Simulation summary

Task: estimate the RPBE//rev-vdW-DF2 result for the reaction MoCl5* → MoCl4* + Cl* on Mo(110) precovered with 8.0 Cl per nm² (1.12 nm² cell) (remark: the layer rearranges into a higher form than its reference, and a lower one may exist; an adsorbed state may be short-lived; the barrier may be too high, as the path starts above the reactants' lowest state; the barrier may be too low, as DFT didn't follow the whole path; the reactant is unbound in this method, so this means little; the top lies below the separated reactants or products).
Answer: forward barrier Ea,fwd, referenced to the adsorbed reactant 0.94 eV

Q: What does RPBE//rev-vdW-DF2 give for H transfer from adsorbed cyclo[CH₂CH₂CHCHCH] to the Ru(10-15) surface to form adsorbed cyclopentadiene?
A: The forward barrier Ea,fwd, referenced to the adsorbed reactant is 0.29 eV.